With HSE06 (relaxed in HSE06), we obtain for the molecular O2 interstitial defect in amorphous InZnO (In/Zn = 1/5) (site next to a void, relaxing at q = 0 to triplet O2 with one O–Zn bond of 2.34 Å and no metal bond on the other O) (remark: a learned potential made the glass; not checked against measurements, and a related check on crystals missed; one site in one model; includes a lasting rearrangement of the glass) a (0/2-) level's depth below the conduction band minimum of 0.36 eV, a (0/-) level's depth below the conduction band minimum of 1.13 eV and a (-/2-) level's depth below the conduction band minimum of -0.42 eV. With DFT (r2SCAN), we obtain for nitrogen incorporated in place of oxygen in an amorphous In-Zn-O network (In-to-Zn ratio of 1 to 2) (site: O, original first shell: 3 Zn at 1.92/1.99/2.08 Å + 1 In at 2.10 Å) (remark: a learned potential made the glass; not checked against measurements, and a related check on crystals missed; a single hole may be bound too weakly; one site in one model) a (+/0) level's depth below the conduction band minimum of 0.05 eV, a (0/-) level's depth below the conduction band minimum of 0.42 eV, a (+/0) level relative to the valence band maximum of 0.92 eV and a (0/-) level relative to the valence band maximum of 0.55 eV. With HISS, we obtain for substitutional Cl at the O site in amorphous InGaZnO4 quenched at 270 K/ps (O site, defect-free cell: d(O–Ga) = 1.83 Å, d(O–Zn) = 2.02 Å, d(O–In) = 2.14, 2.21 Å) (remark: a learned potential made the glass; not checked against measurements; one site in one model; includes a lasting rearrangement of the glass) a (+/-) level's depth below the conduction band minimum of -0.09 eV. Calculations on O interstitial in amorphous In-Ga-Zn-O (In:Ga:Zn = 3:1:1) (peroxide site, distances for charge 0: r(In–O_a) = 2.11, 2.11 Å, r(Zn–O_b) = 2.06 Å, r(In–O_b) = 2.15 Å) with DD-PBE0 (remark: a learned potential made the glass; not checked against measurements, and a related check on crystals missed; a single hole may be bound too weakly; one site in one model; a lower form of another sort isn't counted) yield a (0/-) level's depth below the conduction band minimum of 0.39 eV, a (-/2-) level's depth below the conduction band minimum of 1.89 eV, a (0/-) level relative to the valence band maximum of 2.61 eV and a (-/2-) level relative to the valence band maximum of 1.11 eV.